Calculated properties

Within Boltzmann equation in PET-MAD, on a structure that the potential relaxed and DFT didn't, lutetium titanate [P2₁] (temperature: 300) is found to have an isotropic average of the lattice thermal conductivity κ_l at 300 K from MLP-based BTE calculations of 2.78 W/m-K, an average isotopically pure lattice thermal conductivity at 300 K (BTE, machine-learning potential) of 2.78 W/m-K, a mean frequency-normalised phonon linewidth at 300 K from MLIP-based Boltzmann transport of 2.29 %, an off-diagonal fraction κ_OD/κ_L at 300 K (phonon Boltzmann transport, MLFF) of 24.48 %, a relative weight of the four-phonon channel in the scattering of phonons that carry heat, from MLIP-based Boltzmann transport at 300 K of 4.2 % and a Λ_50 at 300 K (phonon BTE, MLIP) of 32.5 nm. Within r2SCAN+rVV10, Sb₂TeO₈ [P2₁/c] is found to have a net magnetic moment μ of 0.00 μB/atom. Within HSE06+D3, mercuric chloride [P6₃/mmc] is found to have a net magnetic moment μ of 0.00 μB/atom. Within Boltzmann transport at a constant relaxation time (r2SCAN's bands fitted to HSE06's, with spin-orbit coupling), Sn₃Ge [Pna2₁] (temperature: 300, bands: hse06, doping: 20) is found to have a constant-relaxation-time thermoelectric power for 10²⁰ electrons/cm³ at 300 K of -28 μV/K, an n-type conductivity mass at 300 K and a doping level of 10²⁰ cm⁻³ of 0.13 m_e, a complexity factor N_v*K* at an electron doping level of 10²⁰ cm⁻³ and T = 300 K of 1.9, an n-type PF_max (300 K, τ = 10 fs) of 4.2 μW/(cm K²), a best-axis power factor S²σ at optimal electron doping at 300 K for a relaxation time of 10 fs of 26.6 μW/(cm K²) and a thermoelectric power factor (PF) anisotropy ratio, best/worst axis, with electron doping optimized for the best axis (T = 300 K) of 3.9. TaRuP [F-43m] was studied in r2SCAN, without spin-orbit coupling, at 300 K, where its conduction-band density of states effective mass equals 0.63 m_e and its m*_DOS,h equals 2.61 m_e. Li₂HfTiRhIrGeSi [R3m] (temperature: 900, bands: hse06, carriers: holes, doping: 19) was studied in strained cells' stresses (r2SCAN), where its P-wave modulus M as provided to AMSET equals 271 GPa. Within r2SCAN+U, SrBiFeTiO6 [Pc] is found to have a net magnetic moment μ of 0.00 μB/atom. Zn₄InPTe₄ [R3m] was studied in r2SCAN, where its calculated Kane energy at the minimum direct band gap equals 2.22 eV. Within r2SCAN+DMFT at 600 K with a fixed double counting, paramagnetic, with an assumed rate for phonons, Mn₄Al₃Si₅ [P4mm] (double counting: fixed, bands: r2scan, kelvin: 600) (remark: with mostly assumed scattering) is found to have a ρ(T = 600 K) calculated within DMFT of 278 μΩ·cm. Within HSE06, GeSb2Te4 [C2/m] is found to have a calculated energy gap of 0.68 eV. Within r2SCAN+rVV10, CdZnAs₄ [P2₁/c] is found to have a mass per unit volume of 5.30 g/cm³, an E_compound − E_competing phases of 34 meV atom⁻¹ and a cohesive energy per atom of 2.67 eV per atom. HgAl2SiAs4 [P-42m] was studied in r2SCAN+rVV10, where its atomic volume equals 23.2 Å³/atom.